Simulation summary

low quartz (SiO2), fluorine substituting for oxygen neighboring a missing silicon atom | hybrid DFT (HSE06) (remark: F_O–v_Si(-3) may not be converged; shallow levels aren't counted) | most negative thermodynamically stable charge state: -3 e
monoclinic ZrO2 (P21/c), La on Zr's site next to Y on Zr's site | hybrid DFT (HSE06) (remark: shallow levels aren't counted) | most negative thermodynamically stable charge state: -2 e
β-Ga2O3 (C2/m), C on O's site next to C on O's site | hybrid DFT (HSE06) (remark: shallow levels aren't counted) | most negative thermodynamically stable charge state: -2 e
monoclinic HfO2 (P2_1/c, monoclinic), carbon substituting for oxygen neighboring tantalum substituting for hafnium | hybrid DFT (HSE06) (remark: shallow levels aren't counted) | most negative thermodynamically stable charge state: -2 e